Computed values

Hf₄Ru₃Cu (space group Pmmm) was studied in r2SCAN, where its reflection dip wavelength λ_dip equals 420 nm and its reflectivity at the dip wavelength equals 43 %.
Within r2SCAN, Sc₅CS₄ (space group I4/mmm) is found to have a reflection dip wavelength λ_dip of 450 nm and a reflectivity at the dip wavelength of 20 %.
SrAg₂Sn₂ (space group C2/m) was studied in r2SCAN, where its reflection dip wavelength λ_dip equals 690 nm and its reflectivity at the dip wavelength equals 37 %.
Sc₂BiN (space group P4/nmm) was studied in r2SCAN, where its reflection dip wavelength λ_dip equals 690 nm and its reflectivity at the dip wavelength equals 40 %.
Ca3Mg2In3 (space group Immm) was studied in r2SCAN, where its reflection dip wavelength λ_dip equals 720 nm and its reflectivity at the dip wavelength equals 60 %.
Within r2SCAN, Sc6Mg2N (space group Fm-3m) is found to have a reflection dip wavelength λ_dip of 460 nm and a reflectivity at the dip wavelength of 38 %.
Y2CoPdAl4 (space group Amm2) was studied in r2SCAN, where its reflection dip wavelength λ_dip equals 490 nm and its reflectivity at the dip wavelength equals 50 %.
Y4Se7 (space group P-42m) was studied in r2SCAN, where its reflection dip wavelength λ_dip equals 660 nm and its reflectivity at the dip wavelength equals 13 %.
Ca₂LaPt₂ (space group P2₁/m) was studied in r2SCAN, where its reflection dip wavelength λ_dip equals 450 nm and its reflectivity at the dip wavelength equals 33 %.
Within r2SCAN, WPd₄Ag (space group Pmmm) is found to have a reflection dip wavelength λ_dip of 580 nm and a reflectivity at the dip wavelength of 62 %.
Nb₂Te₂S (space group P2₁/m) was studied in r2SCAN, where its reflection dip wavelength λ_dip equals 750 nm and its reflectivity at the dip wavelength equals 35 %.
Nb₂Ru₅GeB₂ (space group P4/mbm) was studied in r2SCAN, where its reflection dip wavelength λ_dip equals 430 nm and its reflectivity at the dip wavelength equals 52 %.
Sc4Ru3Au (space group P4/mmm) was studied in r2SCAN, where its reflection dip wavelength λ_dip equals 460 nm and its reflectivity at the dip wavelength equals 38 %.
Ti₃Pd₁₂Ag (space group P4/mmm) was studied in r2SCAN, where its reflection dip wavelength λ_dip equals 480 nm and its reflectivity at the dip wavelength equals 61 %.
CaRhAlSi₂ (space group I-4m2) was studied in r2SCAN, where its reflection dip wavelength λ_dip equals 700 nm and its reflectivity at the dip wavelength equals 41 %.
Within r2SCAN, BaPd₆Ga₁₂ (space group R-3m) is found to have a reflection dip wavelength λ_dip of 570 nm and a reflectivity at the dip wavelength of 60 %.
CaRu₄Sn₆ (space group I-42m) was studied in r2SCAN, where its reflection dip wavelength λ_dip equals 670 nm and its reflectivity at the dip wavelength equals 39 %.
Within r2SCAN, BaSrPd2Al4 (space group Amm2) is found to have a reflection dip wavelength λ_dip of 390 nm and a reflectivity at the dip wavelength of 37 %.
Within r2SCAN, Zr4CN3 (space group Pm-3m) is found to have a reflection dip wavelength λ_dip of 450 nm and a reflectivity at the dip wavelength of 11 %.
Sr₃Fe₂RuO₉ (space group P-3m1) was studied in r2SCAN+U, where its reflection dip wavelength λ_dip equals 440 nm and its reflectivity at the dip wavelength equals 23 %.
Within r2SCAN, Nb₄Au₂CN (space group P-3m1) is found to have a reflection dip wavelength λ_dip of 520 nm and a reflectivity at the dip wavelength of 53 %.
Within r2SCAN, WRhPd (space group Cmcm) is found to have a reflection dip wavelength λ_dip of 470 nm and a reflectivity at the dip wavelength of 57 %.
Mg3Zr12Ti (space group P4/mmm) was studied in r2SCAN, where its reflection dip wavelength λ_dip equals 450 nm and its reflectivity at the dip wavelength equals 54 %.
Ni₄AuS₈ (space group F-43m) was studied in r2SCAN, where its reflection dip wavelength λ_dip equals 510 nm and its reflectivity at the dip wavelength equals 38 %.